r2SCAN meta-GGA predicts that a neutral vacant Au site (next to 6 Au, 3 In and 5 Sc) in Au3 In1 Sc2 (space group No. 164) (36-atom supercell, elemental reference states) has a formation energy of 1.39 eV.

MACE-MPA-0 (machine-learned potential) gives a neutral Ba interstitial in BaRhBiO6 (space group P312) (27-atom cell, from the pure elements) a formation energy of -4.34 eV.

DFT (PBEsol) gives a neutral vacant Al site (site 1 of 2) in Ag1 Al4 Ti5 (space group No. 123) (40-atom supercell, elemental reference states) a formation energy of 2.93 eV.

HSE06 hybrid DFT gives a neutral vacant As site (next to 4 Al) in ordered In0.5Al2.5N2As (space group No. 146) (48-atom supercell, elemental reference states) (remark: doubtful: it includes the strain energy of another functional's geometry) a formation energy of 3.45 eV.

SG4 gives a neutral vacant Si site (site 1 of 3) in C6 Nb2 Si3 W1 (space group No. 156) (48-atom supercell, elemental reference states) (remark: doubtful: it includes the strain energy of another functional's geometry) a formation energy of 5.91 eV.

DFT (PBEsol) gives a neutral vacant Mg site in Ba1 Co1 La1 Mg2 (space group No. 123) (30-atom supercell, elemental reference states) a formation energy of 1.40 eV.

r2SCAN+SOC predicts that a neutral Nb vacancy (next to 4 Nb and 4 Ta) in Ta3Nb8 (space group C2/m) (33-atom cell, Ta-rich) (remark: doubtful: it includes the strain energy of another functional's geometry) has a formation energy of 3.02 eV.

r2SCAN meta-GGA predicts that a neutral Ru-on-Al antisite (next to 6 Al and 8 Ru) in Ru3PdAl4 (space group Pmmm) (32-atom cell, from the pure elements) has a formation energy of 2.78 eV.

DFT (PBEsol) predicts that a neutral Al vacancy (site 2 of 3) in FeCo4Al5 (space group P4/mmm) (40-atom cell, from the pure elements) has a formation energy of 3.67 eV.

r2SCAN meta-GGA predicts that a neutral In-on-Hf antisite (site 4 of 5) in Hf12 In3 Mg1 (space group No. 123) (32-atom supercell, elemental reference states) has a formation energy of -0.22 eV.

DFT (PBEsol) predicts that a neutral He interstitial in Sr2Pt4Si3 (space group C2) (36-atom cell, from the pure elements) (remark: doubtful: the cell, or its vacuum, may be too small for this result) has a formation energy of 0.90 eV.

PET-OMat-S (machine-learned potential) predicts that a neutral Al-on-Co antisite (site 2 of 2) in Al1 Co6 Ta1 (space group No. 187) (24-atom supercell, elemental reference states) has a formation energy of -0.59 eV.

r2SCAN meta-GGA predicts that the neutral Ge self-interstitial in Ga2 Ge1 Mn2 (space group No. 164) (30-atom supercell, elemental reference states) has a formation energy of 1.52 eV.

PET-OMAD-S (machine-learned potential) predicts that a neutral Ge vacancy in Ti3GeN2 (space group P63/mmc) (48-atom cell, from the pure elements) has a formation energy of 2.13 eV.

SCAN gives a neutral vacant Mg site (next to 10 Mg and 2 Ni) in Mg5 Ni1 (space group No. 189) (36-site supercell, μ_Ni at the Ni-rich limit) (remark: doubtful: it includes the strain energy of another functional's geometry) a formation energy of 0.63 eV.

mBEEF predicts that a neutral vacant Te site (site 2 of 10) in Ta4 Te10 W1 (space group No. 8) (45-atom supercell, elemental reference states) (remark: doubtful: it includes the strain energy of another functional's geometry) has a formation energy of 1.09 eV.